DFT results

Ir2Co2NiAl5 (space group P2/m, monoclinic) by DFT (PBEsol) => Debye temperature derived from elastic moduli 478.4 K
Sr3Au2Sn2 (space group C2/m, monoclinic), neutral Au-on-Sn antisite defect, 28-atom host supercell by DFT (r2SCAN) => maximum displacement of a host atom from its unrelaxed position 0.114 Å
In3Al3P2As4 (space group C222, orthorhombic), neutral Al vacancy (next to 4 As), 24-atom host supercell by hybrid DFT (HSE06) => calculated largest gap near EF 1.325 eV, calculated occupied-unoccupied gap 0.000 eV
Cu2NiO3 (space group Pmmn), (100) surface, 7.9 Å film by DFT (r2SCAN) (remark: not the ground state) => EA 4.57 eV